Calculated properties

According to r²SCAN+rVV10, Rh2SiSe5 (Pbam, orthorhombic) has a net moment of 0.0 μB/atom.
At the r²SCAN+U level, VNiO3 (Cc, monoclinic) shows a largest atomic moment of 1.65 μB, a magnetisation of 0.00 T and a lead of parallel spins over the best other order of -11 meV per magnetic atom.